Task: estimate the DFT (r2SCAN) result for MgNi5Ga4 (P4/mmm).
Answer: E<sub>f</sub> -0.34 eV/atom

Task: estimate the DFT (r2SCAN) result for monazite-type CaSO4 (P21/c).
Answer: bulk elastic modulus 76 GPa
When CaSO4 (anhydrite, Cmcm) is measured, the bulk modulus is 56.1 GPa (adiabatic).

Q: What does hybrid DFT (HSE06) give for Tl2O3 (Ia-3)?
A: The calculated bandgap energy is 0.22 eV.
Measurements on it find a band gap of 1.4 eV (degenerate n-type).

Q: What does DFT (r2SCAN) give for tetragonal Zn<sub>4</sub>Pt<sub>4</sub>Mg<sub>5</sub> (I4/m)?
A: The bulk resistivity times mean free path along the axis where the product is largest is 19.6 ×10⁻¹⁶ Ω m².

Task: estimate the DFT (r2SCAN) result for monoclinic CdLiKO<sub>2</sub> (C2/m).
Answer: E(VB) − E(VB−1) 0.09 eV

Task: estimate the DFT (r2SCAN) result for hexagonal Al<sub>3</sub>AuSc<sub>3</sub>Si<sub>2</sub> (P-62m).
Answer: mean atomic volume 17.4 Å³ per atom

Task: estimate the hybrid DFT (HSE06) result for Nb3BrCl7 (Cm).
Answer: calculated lowest direct bandgap 1.28 eV

Q: What does r2SCAN+rVV10 give for tetragonal GaBa<sub>2</sub> (I4/mmm)?
A: The E<sub>f</sub> is -0.32 eV/atom.

Q: What does DFT (r2SCAN) give for trigonal AuV<sub>8</sub>Nb<sub>3</sub> (P3m1)?
A: The density of states at the Fermi energy including spin-orbit interaction is 1.00 per eV per atom.

Task: estimate the hybrid DFT (HSE06) result for tetragonal YbK<sub>2</sub>I<sub>4</sub> (I4/mmm).
Answer: calculated bandgap energy 3.06 eV

Q: What does DFT (r2SCAN) give for tetragonal Ga<sub>2</sub>InMgBa (I-4m2)?
A: The Bader partial charge averaged over Ba sites is 1.19 e, the Bader partial charge averaged over Mg sites is 1.40 e, the Bader partial charge averaged over In sites is -0.39 e and the Bader partial charge averaged over Ga sites is -1.10 e.

Task: estimate the r2SCAN+U result for grattarolaite (Fe<sub>3</sub>O<sub>7</sub>P).
Answer: d(log moment)/d(log volume) 0.13 and bulk modulus under hydrostatic loading 153 GPa